First-principles data

A (110) slab of tetragonal AlW2Si3 [P4mm, no. 99] (6.9 Å film) was studied in DFT (PBE), where its density of states N(E) averaged over approximately EF ± 0.2 eV equals 0.745 states/eV per atom.
Within LDA (VWN), an isolated sheet of CdI2-type PtSe2 (3 layers) (remark: doubtful) is found to have a density of states N(E) averaged over approximately EF ± 0.2 eV of 0.190 states/eV per atom.
Within DFT (PBEsol), a (110) slab of orthorhombic VScGe4 [F222, no. 22] (8.7 Å film) is found to have a density of states N(E) averaged over approximately EF ± 0.2 eV of 0.695 states/eV per atom.
Within DFT (PBEsol), a (10-11) slab of dhcp Al [P63/mmc, no. 194] (7.8 Å film) is found to have a density of states N(E) averaged over approximately EF ± 0.2 eV of 0.433 states/eV per atom.